Computed values

crystal	symmetry	theory	electron-phonon coupling λ with 0.1 holes per atom in r2SCAN	logarithmic mean energy of the phonons that couple with 0.1 holes per atom in r2SCAN [meV]	superconducting temperature by anisotropic theory with 0.1 holes per atom in r2SCAN [K]	superconducting temperature with 0.1 holes per atom in r2SCAN [K]
orthorhombic CsYZnTe$_3$	Cmcm	r²SCAN	0.30	5.9	0.0	0.0